DFT (PBEsol) gives germanium substituting for gallium in IGZO (InGaZnO4) [R3m] (site fraction 1/4) a substitution energy E_sub of 1.55 eV.

vdW-DF-cx gives Pt substituting for Rh in Rh2O3 [R-3c] (1 in 16) (remark: doubtful: it includes the strain energy of another functional's geometry) a substitution energy E_sub of 1.86 eV.